- lone In adatom on free-standing Cairo-pentagonal monolayer PdSe₂: r²SCAN+rVV10 (remark: not checked against measurements) binding energy of the free neutral atom to the sheet (positive if bound) 2.03 eV
- an adatom of Pt on free-standing monolayer 1T-HfSe2: DFT-HSE06 (remark: not checked against measurements) binding energy of the free neutral atom to the sheet (positive if bound) 3.97 eV
- interstitial B inside the layer in free-standing monolayer 1T-SnS2: rev-vdW-DF2 (remark: depends on the cell's size; a carrier spreads over the cell; not checked against measurements) binding energy of the free neutral atom to the sheet (positive if bound) 5.57 eV
- Br adatom on a freestanding 2H-MoSe₂ monolayer: DFT-HSE06 (remark: not checked against measurements) binding energy of the free neutral atom to the sheet (positive if bound) 0.54 eV
- Br adatom on a freestanding 2H-MoTe₂ monolayer: r²SCAN+rVV10 (remark: not checked against measurements) binding energy of the free neutral atom to the sheet (positive if bound) 1.17 eV
- an adatom of Li on free-standing monolayer 1T-HfS2: rev-vdW-DF2 (remark: depends on the cell's size; not checked against measurements) binding energy of the free neutral atom to the sheet (positive if bound) 2.87 eV
- adsorbed tungsten atom on freestanding single-layer WS₂ (2H phase) under a biaxial tensile strain of 4%: rev-vdW-DF2 (remark: the adatom has sunk in, nearly as a split interstitial; the same atoms are lower as another defect; not checked against measurements) binding energy of the free neutral atom to the sheet (positive if bound) 3.61 eV
- an adatom of F on free-standing monolayer MoS2 (2H) under 2% biaxial compression: rev-vdW-DF2 (remark: not checked against measurements) binding energy of the free neutral atom to the sheet (positive if bound) 1.71 eV
- single Ti atom adsorbed on free-standing monolayer 2H-WSe₂ under −2% biaxial strain: DFT-HSE06 (remark: the same atoms are lower as another defect; not checked against measurements) binding energy of the free neutral atom to the sheet (positive if bound) 0.97 eV